r2SCAN-D4//ωB97X-D3(BJ) predicts that the dissociation of an isolated CFBrI2 molecule into CBrI2 and F⁻ upon capture of a free electron (remark: not checked against measurements) has a thermochemical onset at 0 K of 0.90 eV.

CCSD(T)//ωB97X-D3(BJ) gives the gas-phase dissociative electron attachment e⁻ + ZrCp(OH) → ZrCp⁻ + OH (remark: not checked against measurements) a thermochemical onset at 0 K of 4.92 eV.